Crystal; Case; Functional; Remark; Activation energy Ea with respect to the adsorbed reactant state [eV]
β-Si3N4(0001) with surface group densities of 6.0 nm⁻² for NH2 and 6.0 nm⁻² for NH; etch step (*N)2(*NH)Si(OCH3) + HF(g) → (*N)2SiF(OCH3)···*NH2 (HF adding across the Si-N back bond (to *NH)), supercell cross-section 1.50 nm²; HSE06-D3(BJ)//r2SCAN+rVV10; r2SCAN+rVV10 missed its lab check on barriers; 1.55